Relaxed structures from a DFT study of interstitial Si in MgZn7Se8 (F-43m)

They can include metastable forms and reference structures, such as a clean host or a free molecule. Learned potentials proposed many of the starting structures, and made any amorphous part.

A periodic cell (8 Mg, 64 Se and 56 Zn atoms), relaxed in r2SCAN:
128
Lattice="-11.4043 0 11.4043 0 11.4043 11.4043 -11.4043 11.4043 0" pbc="T T T"
Mg -5.709 5.702 0.005
Zn -8.557 8.556 0.001
Zn -0.003 2.852 2.849
Zn -8.558 11.406 2.85
Zn -5.725 2.865 2.864
Zn -8.562 5.708 2.853
Zn -2.853 5.707 2.853
Zn -5.703 8.553 2.851
Se -4.28 4.277 4.278
Se -7.133 7.129 4.274
Se -9.986 9.977 4.272
Se -12.838 12.832 4.273
Mg -5.708 0.001 5.706
Zn -8.561 2.854 5.706
Zn -2.855 2.854 5.704
Zn -5.709 5.704 5.702
Zn -8.562 8.552 5.698
Zn -2.853 8.552 5.7
Zn -11.412 11.405 5.697
Mg -5.709 11.396 5.699
Mg -11.406 17.103 5.703
Se -7.133 4.273 7.13
Se -4.281 7.127 7.127
Se -12.836 9.975 7.128
Se -9.985 12.832 7.123
Se -9.951 7.157 7.158
Se -7.173 9.945 7.157
Se -15.648 12.862 7.161
Se -12.866 15.647 7.161
Zn -11.409 8.549 8.547
Zn -5.723 8.545 8.544
Zn -8.565 11.404 8.547
Zn -8.559 0.004 8.555
Zn -5.703 2.853 8.551
Zn -8.561 5.7 8.551
Zn -2.854 5.703 8.551
Zn -17.113 8.556 8.555
Zn -0.004 8.556 8.553
Zn -14.257 11.407 8.554
Zn -2.865 11.407 8.554
Zn -11.408 14.258 8.552
Zn -5.71 14.259 8.55
Se -7.17 7.154 9.948
Se -9.95 9.939 9.94
Se -12.864 12.863 9.945
Se -15.646 15.645 9.944
Se -9.986 4.271 9.978
Se -12.836 7.128 9.976
Se -15.681 9.976 9.977
Se -4.293 9.972 9.972
Se -18.534 12.83 9.978
Se -7.148 12.837 9.971
Se -9.986 15.685 9.976
Se -12.839 18.536 9.976
Zn -8.559 2.851 11.403
Zn -11.413 5.699 11.402
Mg -5.708 5.695 11.4
Zn -8.564 8.548 11.401
Zn -14.259 8.554 11.405
Zn -2.865 8.556 11.402
Zn -17.109 11.406 11.404
Mg -11.405 11.4 11.405
Zn -5.733 11.408 11.404
Mg -0.001 11.401 11.404
Zn -14.256 14.256 11.403
Zn -8.567 14.263 11.406
Zn -2.864 14.256 11.405
Zn -11.414 17.113 11.405
Se -12.839 4.272 12.832
Se -9.985 7.123 12.831
Se -18.534 9.977 12.831
Se -7.148 9.971 12.837
Se -15.681 12.831 12.832
Se -4.294 12.838 12.838
Se -12.836 15.68 12.832
Se -9.987 18.536 12.831
Se -15.649 7.16 12.863
Se -12.866 9.942 12.866
Se -21.355 12.861 12.861
Se -9.952 12.866 12.866
Se -18.571 15.644 12.862
Se -7.174 15.651 12.863
Se -15.658 18.563 12.862
Se -12.875 21.354 12.859
Zn -8.556 5.703 14.254
Zn -11.408 8.552 14.258
Zn -5.709 8.555 14.254
Zn -14.258 11.405 14.255
Zn -8.565 11.41 14.262
Zn -2.864 11.409 14.254
Zn -17.112 14.256 14.256
Zn -11.41 14.261 14.258
Zn -14.261 17.111 14.255
Zn -11.42 19.962 14.254
Se -12.863 7.158 15.65
Se -15.647 9.943 15.646
Se -18.568 12.86 15.647
Se -21.351 15.646 15.645
Se -9.949 15.647 15.649
Se -12.869 18.565 15.649
Se -15.656 21.349 15.647
Se -9.986 9.976 15.686
Se -12.837 12.832 15.68
Se -7.171 12.86 15.655
Se -15.685 15.68 15.68
Se -18.54 18.532 15.681
Zn -8.557 8.556 17.109
Zn -11.414 11.408 17.111
Zn -19.959 14.256 17.103
Zn -14.262 14.257 17.107
Zn -17.112 17.11 17.106
Mg -11.407 17.103 17.106
Zn -14.26 19.96 17.105
Se -12.84 9.976 18.537
Se -9.987 12.83 18.537
Se -18.54 15.682 18.531
Se -15.685 18.533 18.533
Se -15.659 12.862 18.562
Se -12.872 15.646 18.566
Se -21.353 18.566 18.565
Se -18.571 21.351 18.568
Zn -11.421 14.255 19.961
Zn -19.96 17.112 19.958
Zn -14.262 17.108 19.958
Se -15.657 15.648 21.348
Se -21.354 21.349 21.35
Se -12.872 12.856 21.357
Se -18.569 18.566 21.353

A periodic cell (8 Mg, 64 Se, 1 Si and 56 Zn atoms), relaxed in r2SCAN:
129
Lattice="-11.4043 0 11.4043 0 11.4043 11.4043 -11.4043 11.4043 0" pbc="T T T"
Zn -2.815 2.819 0.028
Zn -8.586 8.591 0.029
Zn -0.07 2.767 2.728
Zn -8.657 11.32 2.708
Zn -5.699 2.846 2.854
Zn -8.56 5.71 2.852
Zn -2.85 5.711 2.863
Zn -11.434 8.566 2.873
Zn -5.697 8.555 2.858
Zn -14.247 11.378 2.871
Se -4.272 4.274 4.277
Se -7.13 7.134 4.277
Se -9.984 9.994 4.28
Se -12.817 12.829 4.278
Zn -2.852 2.855 5.701
Zn -5.705 5.702 5.694
Zn -8.555 8.556 5.699
Zn -11.432 11.386 5.7
Zn -8.589 14.184 6.876
Se -7.129 4.275 7.113
Se -4.269 7.137 7.097
Se -9.95 7.161 7.139
Se -12.85 9.957 7.119
Se -7.162 9.984 7.132
Se -15.646 12.857 7.14
Se -12.833 15.651 7.138
Se -10.21 12.62 7.494
Zn -5.697 2.851 8.529
Zn -8.555 5.708 8.53
Zn -2.836 5.726 8.517
Zn -11.423 8.535 8.536
Zn -0.021 8.542 8.523
Zn -5.686 8.576 8.512
Zn -14.275 11.386 8.536
Zn -8.524 11.286 8.687
Zn -11.535 14.299 8.7
Zn -5.587 14.22 8.754
Zn -8.623 17.258 8.775
Se -9.989 4.276 9.942
Se -12.859 7.123 9.949
Se -7.149 7.181 9.893
Se -15.684 9.948 9.949
Se -18.532 12.821 9.943
Se -15.626 15.656 9.893
Se -9.969 9.871 9.994
Se -4.275 9.976 9.964
Se -12.933 12.83 9.997
Se -12.837 18.536 9.969
Se -7.121 12.786 10.054
Se -10.03 15.697 10.063
Mg -5.661 5.74 11.322
Zn -17.109 11.379 11.347
Mg -0.044 11.363 11.33
Zn -8.545 2.862 11.351
Mg -17.101 5.701 11.404
Zn -11.432 5.7 11.35
Zn -14.263 8.547 11.393
Zn -8.513 8.548 11.397
Zn -2.856 8.556 11.393
Mg -11.412 11.389 11.415
Zn -5.674 11.37 11.447
Zn -14.254 14.293 11.391
Zn -8.564 14.253 11.442
Zn -11.447 17.141 11.456
Se -10.037 7.188 12.735
Se -15.61 12.77 12.725
Se -12.84 4.29 12.816
Se -18.518 9.963 12.81
Se -21.385 12.837 12.754
Se -18.534 15.685 12.752
Se -15.643 18.569 12.845
Se -15.643 7.163 12.881
Se -12.876 9.929 12.87
Se -7.115 9.959 12.851
Se -9.959 12.848 12.879
Se -4.256 12.813 12.856
Se -12.849 15.69 12.851
Se -7.159 15.651 12.875
Se -9.996 18.555 12.859
Se -12.868 21.346 12.855
Zn -8.508 5.868 14.047
Zn -16.93 14.311 14.022
Zn -11.414 8.559 14.259
Zn -14.249 11.396 14.255
Zn -8.551 11.396 14.261
Zn -11.414 14.258 14.259
Zn -14.252 17.146 14.265
Zn -17.07 19.957 14.267
Se -18.468 12.798 15.231
Se -21.371 15.713 15.3
Se -7.16 12.858 15.646
Se -15.645 15.644 15.616
Se -9.947 15.646 15.643
Se -18.566 18.561 15.629
Se -12.828 7.13 15.664
Se -15.669 9.97 15.657
Se -9.983 9.969 15.68
Se -12.837 12.822 15.679
Se -12.871 18.581 15.666
Se -15.63 21.338 15.664
Si -19.383 14.753 16.193
Zn -17.752 16.454 16.637
Mg -17.165 11.484 17.047
Zn -14.248 8.559 17.076
Zn -8.551 8.554 17.107
Zn -11.406 11.403 17.094
Mg -5.709 11.387 17.095
Zn -14.259 14.259 17.102
Zn -8.556 14.253 17.095
Mg -22.723 17.046 17.064
Mg -11.418 17.095 17.094
Zn -14.322 19.89 17.179
Se -15.782 18.434 18.435
Se -12.84 9.976 18.511
Se -9.982 12.824 18.517
Se -15.695 12.883 18.558
Se -12.88 15.651 18.556
Se -21.344 18.539 18.566
Se -18.56 21.334 18.56
Se -18.384 15.877 19.07
Zn -14.281 11.4 19.919
Zn -8.558 11.389 19.93
Zn -11.422 14.253 19.928
Zn -14.32 17.168 19.885
Zn -17.048 19.894 19.888
Se -12.884 12.85 21.31
Se -21.363 21.331 21.313
Se -15.541 15.667 21.435
Se -18.541 18.672 21.447

A periodic cell (8 Mg, 64 Se, 1 Si and 56 Zn atoms, charge +1, atomic moments summing to 0.6 μB), relaxed in r2SCAN:
129
Lattice="-11.4043 0 11.4043 0 11.4043 11.4043 -11.4043 11.4043 0" pbc="T T T"
Zn -0.97 2.926 2.799
Zn -8.559 5.711 2.86
Zn -3.064 5.861 2.927
Zn -11.406 8.558 2.851
Zn -5.725 8.584 2.884
Zn -8.415 11.315 2.96
Se -4.332 4.286 4.31
Se -7.139 7.136 4.292
Se -9.964 9.966 4.295
Se -12.998 12.738 4.377
Zn -8.557 2.859 5.709
Mg -11.398 5.7 5.703
Zn -5.73 5.727 5.736
Zn -14.236 8.549 5.709
Zn -8.546 8.541 5.741
Zn -2.835 8.548 5.726
Zn -11.356 11.379 5.736
Mg -5.64 11.367 5.745
Zn -2.94 2.884 5.78
Zn -8.424 14.162 5.79
Se -7.139 4.282 7.142
Se -4.271 7.131 7.136
Se -12.818 9.974 7.136
Se -9.964 12.82 7.145
Se -12.852 15.651 7.143
Se -9.953 7.157 7.174
Se -7.147 9.936 7.176
Se -15.669 12.842 7.188
Zn -5.679 2.882 8.538
Zn -2.83 5.725 8.541
Zn -5.723 14.227 8.526
Zn -14.228 5.721 8.553
Zn -8.549 5.721 8.554
Zn -11.405 8.538 8.574
Zn -5.693 8.546 8.567
Zn -17.103 8.558 8.554
Zn -14.237 11.404 8.562
Zn -8.543 11.376 8.572
Zn -2.832 11.388 8.57
Zn -11.407 14.265 8.558
Zn -8.566 17.121 8.555
Se -18.462 12.801 9.928
Se -12.85 12.865 9.943
Se -15.616 15.66 9.927
Se -9.967 4.26 9.963
Se -12.798 7.102 10.009
Se -7.154 7.159 9.953
Se -9.95 9.937 9.952
Se -15.658 9.97 9.97
Se -4.271 9.975 9.98
Se -7.137 12.822 9.977
Se -9.98 15.683 9.977
Se -12.813 18.542 9.971
Zn -8.402 2.882 11.281
Zn -3.044 14.199 11.274
Mg -11.388 0.038 11.422
Zn -14.229 8.559 11.391
Zn -8.55 8.558 11.394
Zn -2.829 8.568 11.386
Zn -17.061 11.4 11.408
Mg -11.399 11.405 11.408
Zn -5.728 11.377 11.386
Zn -14.236 14.27 11.392
Zn -8.56 14.254 11.406
Mg -17.047 17.136 11.378
Zn -11.405 17.113 11.405
Mg -5.727 17.112 11.397
Zn -8.564 19.963 11.4
Zn -11.372 5.638 11.475
Se -13.298 4.484 12.654
Se -15.732 7.251 12.83
Se -18.507 9.969 12.815
Se -7.139 9.969 12.83
Se -15.646 12.828 12.826
Se -4.329 12.804 12.83
Se -12.821 15.684 12.831
Se -9.98 18.54 12.834
Se -9.972 7.149 12.851
Se -12.856 9.945 12.864
Se -21.101 12.78 12.856
Se -9.946 12.861 12.866
Se -18.478 15.664 12.854
Se -7.172 15.651 12.866
Se -15.616 18.586 12.854
Se -12.85 21.374 12.863
Si -10.232 3.644 13.443
Zn -8.417 5.826 14.23
Zn -5.681 8.569 14.228
Zn -2.937 11.333 14.231
Zn -14.236 17.124 14.247
Zn -11.414 8.572 14.267
Zn -14.239 11.4 14.265
Zn -8.558 11.406 14.255
Zn -17.039 14.263 14.258
Zn -11.399 14.26 14.255
Zn -5.737 14.257 14.265
Se -12.872 7.149 15.643
Se -12.849 18.572 15.65
Se -15.618 9.931 15.659
Se -9.982 9.979 15.685
Se -18.465 12.843 15.678
Se -12.82 12.83 15.684
Se -7.174 12.857 15.659
Se -9.944 15.647 15.652
Se -21.133 15.652 15.722
Se -15.644 15.691 15.689
Se -18.471 18.583 15.711
Se -15.668 21.322 15.67
Mg -11.398 5.691 17.074
Zn -8.559 8.57 17.113
Zn -11.403 11.408 17.109
Mg -5.714 11.401 17.11
Zn -14.238 14.25 17.117
Zn -17.063 17.112 17.114
Se -12.819 9.978 18.54
Se -9.981 12.83 18.536
Se -18.51 15.704 18.544
Se -15.659 18.544 18.544
Se -21.359 18.559 18.542
Se -15.615 12.854 18.585
Se -12.854 15.651 18.57
Se -18.569 21.348 18.571
Zn -8.555 11.405 19.947
Zn -11.41 14.254 19.946
Zn -11.392 8.562 19.954
Se -15.723 15.679 21.266
Se -18.581 18.58 21.341
Se -12.867 12.879 21.374
Se -21.355 21.373 21.358

A periodic cell (8 Mg, 64 Se, 1 Si and 56 Zn atoms, charge +3, atomic moments summing to 0.7 μB), relaxed in r2SCAN:
129
Lattice="-11.4043 0 11.4043 0 11.4043 11.4043 -11.4043 11.4043 0" pbc="T T T"
Mg -5.751 5.753 0.008
Zn -8.507 8.507 0.109
Zn -0.071 2.854 2.835
Zn -8.551 5.675 2.885
Zn -2.871 5.731 2.87
Zn -5.679 8.528 2.878
Zn -8.52 11.298 2.887
Zn -5.846 2.978 2.991
Zn -11.276 8.393 3.013
Zn -14.298 11.479 3.029
Se -4.275 4.28 4.292
Se -7.136 7.12 4.285
Se -9.988 9.967 4.318
Se -12.814 12.845 4.317
Mg -5.753 11.395 5.646
Zn -8.566 2.858 5.708
Zn -2.872 2.867 5.74
Zn -5.729 5.696 5.713
Zn -8.552 8.522 5.731
Zn -2.868 8.538 5.678
Zn -14.278 8.57 5.729
Zn -8.593 14.252 5.689
Zn -11.418 11.389 5.764
Se -7.145 4.269 7.137
Se -4.275 7.115 7.125
Se -12.858 9.975 7.142
Se -9.996 12.835 7.133
Se -9.967 7.149 7.166
Se -7.183 9.962 7.159
Se -15.659 12.856 7.16
Se -12.861 15.65 7.16
Zn -11.325 3.004 8.405
Zn -5.839 8.423 8.432
Zn -8.534 0.083 8.548
Zn -5.691 2.866 8.539
Zn -8.565 5.704 8.548
Zn -2.872 5.668 8.539
Zn -14.285 5.765 8.531
Zn -5.772 14.285 8.523
Zn -11.422 8.55 8.55
Zn -17.129 8.577 8.568
Zn -0.06 8.567 8.553
Zn -14.272 11.417 8.571
Zn -8.603 11.4 8.555
Zn -11.43 14.251 8.562
Zn -8.592 17.12 8.557
Se -9.972 9.942 9.939
Se -12.876 12.86 9.949
Se -10.009 4.287 9.984
Se -12.86 7.141 9.972
Se -7.184 7.147 9.97
Se -15.692 9.976 9.981
Se -4.302 9.978 9.954
Se -18.51 12.827 9.984
Se -7.175 12.853 9.955
Se -15.656 15.646 9.952
Se -9.995 15.677 9.974
Se -12.815 18.493 9.964
Zn -8.543 2.858 11.32
Zn -14.292 19.786 11.338
Zn -14.327 3.082 11.375
Zn -11.427 5.756 11.391
Zn -14.272 8.567 11.415
Zn -8.605 8.554 11.393
Si -22.713 11.365 11.416
Zn -17.08 11.399 11.414
Mg -11.426 11.397 11.406
Zn -5.893 11.41 11.405
Mg -2.813 11.443 11.367
Zn -14.269 14.24 11.396
Zn -8.604 14.255 11.411
Zn -11.417 17.049 11.421
Mg -17.136 17.067 11.412
Se -12.841 4.305 12.827
Se -10.004 7.134 12.831
Se -18.501 9.961 12.849
Se -7.183 9.966 12.843
Se -21.399 12.733 12.796
Se -15.69 12.829 12.834
Se -4.303 12.854 12.829
Se -7.184 15.649 12.847
Se -12.857 15.668 12.835
Se -9.986 18.489 12.843
Se -15.654 7.155 12.864
Se -12.881 9.944 12.866
Se -9.975 12.867 12.863
Se -18.628 15.611 12.856
Se -15.678 18.569 12.871
Se -12.758 21.342 12.874
Zn -8.587 5.704 14.241
Zn -14.269 11.398 14.245
Zn -17.131 14.242 14.234
Zn -14.28 17.081 14.24
Zn -11.434 8.559 14.254
Zn -5.755 8.553 14.256
Zn -8.608 11.419 14.256
Zn -11.421 14.258 14.259
Se -18.625 12.864 15.609
Se -21.384 15.615 15.6
Se -12.921 18.562 15.65
Se -15.676 21.338 15.641
Se -12.863 7.154 15.657
Se -15.651 9.945 15.653
Se -10.005 9.979 15.677
Se -12.859 12.837 15.671
Se -7.187 12.839 15.665
Se -9.965 15.638 15.659
Se -15.734 15.694 15.656
Se -18.577 18.538 15.674
Zn -14.287 14.279 17.046
Zn -8.588 8.569 17.107
Zn -11.427 11.418 17.06
Mg -22.801 17.102 17.105
Zn -17.146 17.12 17.097
Mg -11.424 17.112 17.097
Mg -17.134 22.797 17.141
Se -12.839 9.982 18.511
Se -10.008 12.824 18.528
Se -15.737 12.913 18.494
Se -18.592 15.701 18.509
Se -12.928 15.678 18.535
Se -15.731 18.557 18.518
Se -21.383 18.606 18.593
Se -18.624 21.355 18.599
Zn -14.322 11.438 19.735
Se -12.972 13.003 21.224
Se -15.737 15.718 21.295
Se -18.618 18.597 21.346
Se -21.373 21.394 21.471

A periodic cell (8 Mg, 64 Se, 1 Si and 56 Zn atoms, charge -2), relaxed in r2SCAN:
129
Lattice="-11.4043 0 11.4043 0 11.4043 11.4043 -11.4043 11.4043 0" pbc="T T T"
Zn -2.844 2.833 0.022
Zn -11.384 8.657 2.82
Zn -2.854 5.706 2.86
Zn -5.745 8.522 2.873
Se -4.3 4.288 4.284
Se -7.187 7.111 4.288
Se -9.968 10.024 4.277
Se -12.85 12.85 4.276
Zn -2.87 2.868 5.715
Zn -5.747 5.705 5.711
Zn -8.644 8.52 5.72
Zn -2.847 8.54 5.724
Zn -11.414 11.43 5.708
Mg -5.724 11.392 5.69
Se -7.177 4.273 7.125
Se -10.111 7.091 7.062
Se -4.308 7.129 7.135
Se -7.222 9.943 7.138
Se -12.847 9.996 7.111
Se -9.98 12.864 7.112
Se -15.674 12.877 7.165
Se -12.881 15.671 7.168
Zn -8.64 5.75 8.482
Zn -17.023 8.513 8.547
Zn -11.428 8.539 8.524
Zn -5.754 8.573 8.539
Zn -14.252 11.417 8.545
Zn -8.588 11.418 8.548
Zn -5.73 2.873 8.562
Zn -14.24 5.66 8.643
Zn -2.877 5.725 8.575
Zn -19.873 11.371 8.592
Zn -11.409 14.274 8.554
Zn -5.757 14.306 8.585
Zn -11.371 19.936 8.572
Zn -11.199 2.73 8.836
Se -7.227 7.173 9.895
Se -9.998 9.962 9.926
Se -4.339 10.075 9.892
Se -12.866 12.872 9.93
Se -12.812 7.13 10.021
Se -15.65 9.966 9.982
Se -18.491 12.813 10.021
Se -7.201 12.868 9.987
Se -15.685 15.665 9.951
Se -9.969 15.702 9.956
Se -12.835 18.572 9.96
Se -9.851 4.295 10.084
Zn -2.824 8.736 11.251
Zn -11.374 5.699 11.42
Mg -5.76 5.725 11.407
Zn -19.919 8.536 11.418
Zn -14.241 8.544 11.42
Zn -8.579 8.587 11.375
Mg -22.733 11.386 11.437
Zn -17.042 11.391 11.433
Mg -11.404 11.447 11.437
Zn -5.754 11.451 11.386
Zn -14.252 14.278 11.399
Zn -11.382 17.136 11.362
Zn -8.668 14.231 11.468
Zn -19.881 14.253 11.477
Mg -5.742 17.092 11.452
Se -15.819 18.923 12.553
Se -12.9 15.829 12.688
Se -12.825 4.275 12.841
Se -9.964 7.137 12.837
Se -18.516 9.977 12.84
Se -7.224 10.075 12.802
Se -15.61 12.776 12.838
Se -4.315 12.847 12.843
Se -9.978 18.562 12.822
Se -12.874 21.42 12.828
Se -15.663 7.154 12.879
Se -12.841 9.914 12.862
Se -21.323 12.868 12.891
Se -18.554 15.645 12.889
Se -7.229 15.648 12.891
Se -10.132 12.997 12.955
Zn -14.528 17.441 13.944
Zn -5.795 8.642 14.225
Zn -8.669 11.52 14.195
Zn -11.383 8.551 14.271
Zn -14.246 11.321 14.291
Zn -19.92 11.424 14.286
Zn -2.884 11.419 14.256
Zn -22.793 14.266 14.27
Zn -16.944 14.291 14.315
Zn -5.75 14.274 14.275
Zn -19.922 17.128 14.255
Zn -8.652 17.084 14.291
Zn -11.908 14.488 14.529
Si -15.875 16.093 15.256
Se -12.903 18.734 15.483
Se -18.534 12.876 15.633
Se -15.7 21.385 15.644
Se -12.855 7.153 15.663
Se -15.68 9.891 15.673
Se -9.891 9.926 15.67
Se -7.22 12.884 15.655
Se -21.33 15.656 15.652
Se -10.059 15.678 15.704
Se -18.535 18.578 15.671
Se -12.711 12.463 15.796
Se -13.786 15.544 16.022
Zn -16.968 17.08 17.026
Mg -5.744 11.43 17.107
Zn -19.903 14.272 17.099
Zn -8.638 14.277 17.096
Mg -11.823 17.002 17.05
Mg -22.787 17.103 17.119
Zn -19.907 19.943 17.106
Zn -14.256 19.97 17.053
Zn -11.248 11.214 17.202
Zn -13.839 13.859 17.594
Se -18.509 15.722 18.523
Se -12.822 9.929 18.585
Se -15.718 12.837 18.626
Se -9.922 12.771 18.607
Se -15.595 18.51 18.562
Se -21.325 18.567 18.57
Se -18.512 21.315 18.591
Se -12.654 15.545 19.032
Zn -14.243 11.423 19.947
Zn -19.923 17.102 19.954
Se -12.853 12.784 21.435
Se -15.683 15.63 21.416
Se -18.531 18.563 21.35
Se -21.307 21.331 21.363

A periodic cell (8 Mg, 64 Se, 1 Si and 56 Zn atoms, charge -1, atomic moments summing to 0.5 μB), relaxed in r2SCAN:
129
Lattice="-11.4043 0 11.4043 0 11.4043 11.4043 -11.4043 11.4043 0" pbc="T T T"
Zn -8.531 8.533 0.002
Mg -11.364 11.382 0.031
Zn -11.333 8.695 2.792
Zn -2.885 0.021 2.862
Zn -0.009 2.86 2.861
Zn -2.868 5.701 2.857
Zn -5.728 8.536 2.857
Se -4.3 4.282 4.284
Se -7.165 7.121 4.287
Se -9.952 10.035 4.291
Se -12.855 12.848 4.282
Zn -2.874 2.868 5.714
Zn -5.731 5.707 5.709
Zn -8.62 8.527 5.721
Zn -2.861 8.543 5.716
Zn -11.424 11.426 5.71
Mg -5.719 11.396 5.694
Mg -11.41 17.11 5.714
Se -7.155 4.282 7.136
Se -10.054 7.099 7.096
Se -4.301 7.128 7.138
Se -12.852 9.987 7.117
Se -9.985 12.855 7.115
Se -7.199 9.938 7.151
Se -15.673 12.877 7.166
Se -12.884 15.664 7.168
Zn -8.61 5.729 8.521
Zn -11.426 8.537 8.525
Zn -14.265 11.409 8.54
Zn -8.581 11.416 8.544
Zn -11.414 14.265 8.545
Zn -5.723 2.868 8.568
Zn -2.873 5.716 8.569
Zn -5.745 8.557 8.552
Zn -19.916 11.377 8.582
Zn -2.862 11.387 8.593
Zn -8.573 17.11 8.563
Zn -11.416 19.953 8.583
Zn -11.206 2.712 8.81
Se -7.197 7.159 9.933
Se -9.976 9.944 9.919
Se -12.869 12.864 9.927
Se -12.848 7.121 9.973
Se -15.677 9.954 9.952
Se -4.332 10 9.971
Se -18.527 12.827 10.005
Se -7.165 12.862 9.958
Se -15.671 15.659 9.959
Se -10.002 15.69 9.977
Se -12.858 18.548 9.992
Se -9.894 4.304 10.077
Zn -11.428 5.707 11.405
Mg -5.752 5.696 11.426
Zn -14.27 8.533 11.389
Zn -8.586 8.562 11.386
Zn -2.875 8.622 11.375
Zn -17.097 11.363 11.384
Mg -11.421 11.403 11.395
Zn -5.748 11.448 11.395
Zn -2.862 14.249 11.417
Zn -14.257 14.256 11.393
Zn -8.589 14.267 11.412
Zn -11.415 17.117 11.401
Mg -5.73 17.099 11.419
Zn -19.927 14.258 11.465
Se -12.847 4.276 12.838
Se -10.011 7.139 12.816
Se -12.867 9.915 12.841
Se -18.533 9.97 12.835
Se -7.183 10.025 12.799
Se -15.644 12.751 12.782
Se -4.316 12.846 12.841
Se -12.838 15.694 12.793
Se -9.978 18.544 12.823
Se -15.717 18.678 12.787
Se -12.893 21.407 12.843
Se -15.664 7.151 12.868
Se -21.35 12.864 12.889
Se -10.001 12.894 12.863
Se -18.597 15.647 12.887
Se -7.204 15.655 12.882
Zn -14.236 17.263 14.133
Zn -8.582 5.723 14.246
Zn -5.77 8.607 14.249
Zn -8.595 11.447 14.239
Zn -16.99 14.203 14.226
Zn -11.424 8.545 14.255
Zn -14.259 11.344 14.252
Zn -19.927 11.428 14.275
Zn -11.469 14.282 14.301
Zn -5.74 14.269 14.269
Zn -8.614 17.098 14.287
Si -16.161 16.035 15.335
Se -12.79 18.78 15.539
Se -18.547 12.871 15.637
Se -18.709 18.697 15.645
Se -15.695 21.377 15.646
Se -12.876 7.153 15.658
Se -15.665 9.916 15.657
Se -10.005 9.995 15.657
Se -12.761 12.669 15.685
Se -7.202 12.879 15.658
Se -21.368 15.658 15.651
Se -10.019 15.667 15.694
Se -14.123 15.958 16.325
Zn -17.253 17.226 16.985
Zn -8.639 8.632 17.139
Mg -5.737 11.42 17.115
Zn -19.938 14.276 17.085
Zn -8.596 14.277 17.119
Mg -11.701 17.033 17.073
Zn -14.273 19.957 17.07
Zn -11.361 11.341 17.153
Zn -13.87 13.916 17.472
Se -18.569 15.725 18.528
Se -15.67 18.494 18.503
Se -12.846 9.961 18.563
Se -15.675 12.827 18.614
Se -9.939 12.784 18.576
Se -21.379 18.576 18.584
Se -18.554 21.333 18.582
Se -12.631 15.518 18.951
Zn -17.139 14.315 19.942
Zn -17.062 19.909 19.922
Zn -14.255 17.052 19.955
Se -18.556 18.56 21.34
Se -12.868 12.799 21.43
Se -15.673 15.637 21.376
Se -21.335 21.331 21.363

A periodic cell (8 Mg, 64 Se, 1 Si and 56 Zn atoms, charge +2), relaxed in r2SCAN:
129
Lattice="-11.4043 0 11.4043 0 11.4043 11.4043 -11.4043 11.4043 0" pbc="T T T"
Zn -8.53 8.535 0.019
Zn -8.526 5.685 2.879
Zn -11.386 8.535 2.874
Zn -5.684 8.543 2.865
Zn -8.544 11.404 2.863
Se -4.277 4.27 4.2
Se -12.737 12.733 4.198
Se -7.105 7.112 4.307
Se -9.957 9.961 4.288
Zn -2.77 2.754 5.381
Zn -5.7 5.7 5.717
Zn -8.546 8.548 5.725
Zn -11.361 11.357 5.744
Se -7.212 4.269 7.139
Se -4.27 7.216 7.139
Se -12.845 9.968 7.125
Se -9.976 12.842 7.129
Se -9.965 7.163 7.153
Se -7.168 9.962 7.162
Se -15.615 12.92 7.203
Se -12.913 15.613 7.209
Si -4.04 4.069 7.374
Zn -8.625 5.743 8.591
Zn -11.412 8.546 8.56
Zn -5.745 8.627 8.603
Zn -14.195 11.341 8.62
Zn -8.555 11.411 8.567
Zn -11.334 14.187 8.643
Zn -6.03 2.757 8.651
Zn -2.743 6.07 8.656
Se -7.176 7.17 9.937
Se -9.946 9.937 9.936
Se -15.606 15.613 9.903
Se -9.997 4.269 9.983
Se -12.837 7.121 9.973
Se -15.688 9.965 9.969
Se -4.269 9.995 9.991
Se -12.836 12.828 9.979
Se -7.13 12.832 9.978
Se -9.966 15.689 9.981
Se -18.616 12.73 10.082
Se -12.714 18.637 10.096
Zn -8.599 2.881 11.444
Zn -11.413 5.71 11.401
Mg -5.738 5.735 11.397
Zn -14.249 8.544 11.399
Zn -8.57 8.564 11.417
Mg -11.372 11.361 11.44
Zn -5.718 11.411 11.405
Mg -0.003 11.403 11.404
Zn -8.546 14.244 11.409
Zn -2.875 8.614 11.462
Zn -17.065 11.353 11.456
Zn -14.171 14.188 11.482
Zn -11.339 17.078 11.47
Se -12.832 4.269 12.818
Se -9.985 7.125 12.829
Se -15.659 7.162 12.847
Se -7.134 9.975 12.828
Se -15.683 12.841 12.839
Se -4.273 12.82 12.819
Se -12.829 15.69 12.846
Se -12.874 9.935 12.867
Se -18.524 9.958 12.858
Se -21.348 12.847 12.871
Se -9.945 12.866 12.866
Se -7.164 15.647 12.857
Se -18.56 15.655 12.854
Se -9.942 18.525 12.867
Se -15.657 18.56 12.853
Se -12.837 21.346 12.888
Zn -11.373 2.88 14.217
Zn -14.227 5.739 14.192
Zn -11.4 8.556 14.247
Zn -8.569 11.388 14.243
Zn -2.879 11.368 14.219
Zn -5.741 14.212 14.198
Zn -8.56 5.715 14.254
Zn -5.723 8.553 14.255
Zn -14.243 11.41 14.257
Zn -11.4 14.245 14.265
Zn -17.123 14.274 14.274
Zn -14.276 17.124 14.274
Se -12.878 7.165 15.641
Se -15.649 9.961 15.643
Se -18.567 12.867 15.649
Se -7.173 12.862 15.64
Se -9.952 15.648 15.648
Se -9.985 9.973 15.677
Se -12.83 12.831 15.68
Se -21.363 15.654 15.658
Se -15.683 15.68 15.681
Se -18.535 18.526 15.681
Se -12.868 18.562 15.65
Se -15.659 21.354 15.654
Mg -11.414 5.732 17.078
Zn -14.207 8.628 17.067
Zn -8.557 8.552 17.089
Mg -17.105 11.414 17.109
Zn -11.405 11.409 17.094
Mg -5.731 11.408 17.08
Zn -8.614 14.212 17.072
Zn -19.942 14.273 17.095
Zn -14.259 14.255 17.107
Zn -17.107 17.101 17.107
Mg -11.421 17.095 17.109
Zn -14.275 19.938 17.093
Se -12.82 9.995 18.543
Se -9.992 12.82 18.539
Se -18.533 15.679 18.532
Se -15.685 18.525 18.529
Se -15.649 12.865 18.564
Se -12.871 15.64 18.565
Se -21.362 18.558 18.559
Se -18.561 21.354 18.556
Zn -11.345 8.616 19.935
Zn -8.589 11.368 19.931
Zn -19.939 17.121 19.939
Zn -17.122 19.937 19.939
Zn -14.259 11.429 19.957
Zn -17.105 14.255 19.953
Zn -11.427 14.254 19.956
Zn -14.261 17.099 19.953
Se -15.648 15.64 21.343
Se -18.564 18.561 21.347
Se -12.862 12.858 21.353
Se -21.326 21.347 21.379
Zn -14.26 14.253 22.789
Mg -17.105 17.094 22.794
